DFT results

We ran PBEsol+DMFT on Sc₃NiAl₃Si₂ (space group No. 189) and found that its long-time d-shell moment in the paramagnet (maximum over sites) is 0.037 Bohr magnetons, its largest equal-time local magnetic moment of any d shell is 0.984 Bohr magnetons and its quasiparticle mass enhancement is 1.035.
When Ni₅AuIn₂ (space group No. 139) is calculated with PBEsol+DMFT, the long-time d-shell moment in the paramagnet (maximum over sites) is 0.320 Bohr magnetons, the largest equal-time local magnetic moment of any d shell is 1.018 Bohr magnetons and the quasiparticle mass enhancement is 1.833.
We ran PBEsol+DMFT on the V₂FePt₆(101̄0) surface (space group No. 189) (12.7 Å thick film) (remark: not the ground state) and found that its long-time d-shell moment in the paramagnet (maximum over sites) is 2.687 Bohr magnetons and its largest equal-time local magnetic moment of any d shell is 2.877 Bohr magnetons.
We ran PBEsol+DMFT on the Y₆MnAs₂(101̄0) surface (space group No. 189) (13.5 Å thick film) and found that its long-time d-shell moment in the paramagnet (maximum over sites) is 1.845 Bohr magnetons, its largest equal-time local magnetic moment of any d shell is 2.805 Bohr magnetons and its quasiparticle mass enhancement is 1.393.
When the MnIr₂Co(1 0 0) surface (space group No. 119) (7.3 Å thick film) is calculated with PBEsol+DMFT, the long-time d-shell moment in the paramagnet (maximum over sites) is 3.727 Bohr magnetons and the largest equal-time local magnetic moment of any d shell is 3.855 Bohr magnetons.
When the K₂PdS₂(1 0 0) surface (space group No. 55) (6.8 Å thick film) is calculated with PBEsol+DMFT, the long-time d-shell moment in the paramagnet (maximum over sites) is 0.021 Bohr magnetons and the largest equal-time local magnetic moment of any d shell is 0.787 Bohr magnetons.
When In substituting for Co in Ca2CoSi2O7 (space group P-421m) (1 in 4) is calculated with PBEsol+DMFT, the long-time d-shell moment in the paramagnet (maximum over sites) is 2.872 Bohr magnetons and the largest equal-time local magnetic moment of any d shell is 2.894 Bohr magnetons.
We ran PBEsol+DMFT on Mn₂Ir₂Co₂GaSi (space group No. 115) and found that its long-time d-shell moment in the paramagnet (maximum over sites) is 3.626 Bohr magnetons and its largest equal-time local magnetic moment of any d shell is 3.775 Bohr magnetons.
When CoIn₂ (space group No. 140) is calculated with PBEsol+DMFT, the long-time d-shell moment in the paramagnet (maximum over sites) is 0.246 Bohr magnetons, the largest equal-time local magnetic moment of any d shell is 1.401 Bohr magnetons and the quasiparticle mass enhancement is 1.405.
When a B-for-C substitution (BC) (next to 3 Mn and 3 Ti) in MnTi₃C₂As₂ (space group No. 156) (1 out of 8) is calculated with PBEsol+DMFT, the long-time d-shell moment in the paramagnet (maximum over sites) is 1.844 Bohr magnetons and the largest equal-time local magnetic moment of any d shell is 2.538 Bohr magnetons.
We ran PBEsol+DMFT on a Co-for-Ta substitution (CoTa) in Zn₃Ta₂O₈ (space group No. 15) (1 out of 4) and found that its long-time d-shell moment in the paramagnet (maximum over sites) is 1.892 Bohr magnetons and its largest equal-time local magnetic moment of any d shell is 2.275 Bohr magnetons.
When the Zr₃RuFe₂(1 0 1) surface (space group No. 123) (9.0 Å thick film) is calculated with PBEsol+DMFT, the long-time d-shell moment in the paramagnet (maximum over sites) is 0.570 Bohr magnetons, the largest equal-time local magnetic moment of any d shell is 1.816 Bohr magnetons and the quasiparticle mass enhancement is 1.384.
When a Co-for-Ir substitution (CoIr) in Ir₂NiGa (space group No. 225) (1 out of 16) is calculated with PBEsol+DMFT, the long-time d-shell moment in the paramagnet (maximum over sites) is 1.057 Bohr magnetons and the largest equal-time local magnetic moment of any d shell is 1.647 Bohr magnetons.
We ran PBEsol+DMFT on a neutral Se-site vacancy (VSe) (site 1 of 2) in Cr₄SnSe₈ (space group No. 166) (calculated in a cell of 26 atoms) and found that its long-time d-shell moment in the paramagnet (maximum over sites) is 3.224 Bohr magnetons and its largest equal-time local magnetic moment of any d shell is 3.450 Bohr magnetons.
We ran PBEsol+DMFT on a neutral Mo-site vacancy (VMo) in TiMo₂NbS₈ (space group No. 44) (calculated in a cell of 24 atoms) and found that its long-time d-shell moment in the paramagnet (maximum over sites) is 0.283 Bohr magnetons and its largest equal-time local magnetic moment of any d shell is 1.756 Bohr magnetons.
We ran PBEsol+DMFT on a neutral N-site vacancy (VN) (site 2 of 2) in MoNCl₃ (space group No. 2) (calculated in a cell of 40 atoms) and found that its long-time d-shell moment in the paramagnet (maximum over sites) is 1.248 Bohr magnetons and its largest equal-time local magnetic moment of any d shell is 1.967 Bohr magnetons.